Within DFT-HSE06, W on Ga's site near the interface of amorphous Al2O3 on β-Ga2O3(-201) (site 7.0 Å deep in the β-Ga<sub>2</sub>O<sub>3</sub> layer from interface 1) (remark: one site in one model) is found to have a transition level above valence band of β-Ga2O3 (+3/+2) of 1.89 eV, a transition level above valence band of β-Ga2O3 (+2/+1) of 2.98 eV and a transition level above valence band of β-Ga2O3 (+1/0) of 4.04 eV.
Within rev-vdW-DF2, the reaction RhCp(CO)2* + H* → Rh(CO)2* + CpH* on Rh(100) (remark: this method puts whole depositions too far uphill; an adsorbate's ring lies on the surface, and has nearly left its metal) is found to have a reaction energy (each species adsorbed separately) of -0.08 eV.
Within r2SCAN+rVV10, a single Pt adatom on a 2-ML pseudomorphic Ag film on Pt(111) (remark: this method missed its lab check on metal adatoms; the program warned about an electronic state; the slab's magnetism may be an artefact; the added element's arrangement is assumed) is found to have an adsorption energy from the free atom (negative if bound) of -3.999 eV.
the gas-phase ligand exchange Sb(N(CH3)2)3 + AlH3 → SbH(N(CH3)2)2 + AlH2(N(CH3)2) was studied in r2SCAN-D4//ωB97X-D3(BJ) (remark: not checked against measurements; the saddle lies below the separated products), where its activation enthalpy at 298 K (from separated reactants, singlet path) equals -99.4 kJ/mol.